DFT-r2SCAN gives a random mixed crystal of V₀.₂₅W₀.₇₅ (Im3̄m, #229) a formation energy of -0.07 eV per atom. DFT-r2SCAN gives the (100) surface plane of orthorhombic B₄WY (Pbam, #55) (terminated by B (out of YWB) over B, YW (out of YWB), B, B, B, B, YWB, B, B, YWB and B, from the bulk band edges) an electron affinity of 4.13 eV. r2SCAN with HSE06 band edges predicts that Si substituting for As in monoclinic hafnium pyroarsenate (P2₁/c, #14) (Wyckoff position 4e (0.28, 0.69, 0.57), at the chemical potential limit most favorable to the defect) (remark: further charges may be stable) has a formation energy with Fermi level at valence band top (charge +1) of 2.23 eV, a formation energy with Fermi level at valence band top (charge 0) of 1.82 eV and a formation energy with Fermi level at valence band top (charge -1) of 3.82 eV. DFT-r2SCAN gives the (102) surface plane of tetragonal CdCu₄S₈Sn₂Zn (P4̄2m, #111) (terminated by half a plane of S over Cu₂CdSnS₄, from the bulk band edges) an ionization potential of 5.44 eV. DFT-r2SCAN gives the (100) surface plane of arsenopyrite-type rhodium diphosphide (terminated by P over Rh) an empty surface states below conduction bottom of 0.39 eV and a tensile surface stress averaged over directions of 0.9 N/m. r2SCAN with HSE06 band edges predicts that Nb substituting for Ti in KTP-type RTP (site 4a: 0.13 0.5 0.57) has an emission width at 300 K (hole capture at charge 0) of 0.57 eV. r2SCAN with HSE06 band edges predicts that C substituting for O in hexagonal dilithium peroxide (P6₃/mmc, #194) (remark: further charges may be stable) has an emission width at 300 K (electron capture at charge +1) of 1.03 eV. r2SCAN with HSE06 band edges predicts that Sb substituting for Ge in triclinic CaGe₂O₅ (on the 1b lattice site at 0, 0, 0.5) has a unpaired electrons (charge +1) of 0.00, a unpaired electrons (charge 0) of 1 and a unpaired electrons (charge -1) of 0.00. r2SCAN+U gives the (001) surface plane of tetragonal Ca₆MoO₈ (I4/mmm, #139) (terminated by Ca₂MoO₄ over O, from the bulk band edges) an electron affinity of 1.64 eV. r2SCAN+rVV10 predicts that the (001) surface plane of orthorhombic Al₂Ba₃P₄ (Pnma, #62) (terminated by Ba over P) has an outer atoms move out from slab middle (Ba) of -0.26 Å. DFT-r2SCAN gives a dilute solid solution of tungsten in monoclinic Ni₃Sn₄ (C2/m, #12) (remark: it replaces Ni; with a chemical potential of -0.42 eV for the replaced atom) a heat of solution from its element of 1.96 eV. DFT-HSE06 gives the (100) surface plane of orthorhombic Br₅CK₂OOs (Pnma, #62) (terminated by O over Br, C and OsBr₂, from the bulk band edges) an electron affinity of 4.98 eV. DFT-r2SCAN gives the (101̄0) surface plane of hexagonal Al₅Co₂ (P6₃/mmc, #194) (terminated by half a plane of Al over Al) a surface energy of 1.76 J/m². DFT-r2SCAN predicts that the (011̄2) surface plane of rhombohedral Mg₂MnS₈Ti₃ (R3̄m, #166) (terminated by half a plane of Mg over Ti₂S₄) has a work function of 4.62 eV. r2SCAN+U gives the (010) surface plane of monoclinic BaMo₂O₁₆P₄ (P2₁/c, #14) (terminated by half a plane of O over half a plane of O, MoP, O, O, O, O, P, O, O, Ba, O, O, P, O, O, O, O, MoP, 2 O, 2 O and MoP, from the bulk band edges) an ionization potential of 7.68 eV. DFT-r2SCAN predicts that the (110) surface plane of xenotime yttrium(III) phosphate (terminated by 2 O over YP) has a calculated gap at face of 5.56 eV.